Within r²SCAN, rubidium niobate (RbNbO3) [C2/m] is found to have a formation energy of -2.71 eV per atom. niobium trisulfide-I was studied in r2SCAN+D4, where its formation energy equals -0.96 eV per atom. Within r²SCAN, Al2Ni [Fm-3m] is found to have a formation energy of -0.45 eV per atom. Within r²SCAN, Y2O4 [C2/m] is found to have a formation energy of -3.23 eV per atom. Within rev-vdW-DF2, TbKS2 [R-3m] is found to have a formation energy of -2.00 eV per atom. ZnWO4 [P2/c] was studied in HSEsol, where its formation energy equals -2.02 eV per atom. As measured, it has a formation enthalpy of -2.2003 eV/atom (monoclinic, 298 K). Within r²SCAN, TbCd3 [P63/mmc] is found to have a formation energy of -0.34 eV per atom. In3GaTe4 [I-42m] was studied in r²SCAN, where its formation energy equals -0.37 eV per atom.